First-principles data

Co2Pt2Cu3 (space group C2/m), (001) surface, 11.9 Å film | EAM (force field) | γ$_{surf}$: 2.25 J m⁻²
Al$_{4}$Mo$_{2}$Sc (space group I4/mmm, tetragonal), (101) facet, 16.5 Å thin film | PET-OMAD-S (machine-learned potential) | γ$_{surf}$: 1.94 J m⁻²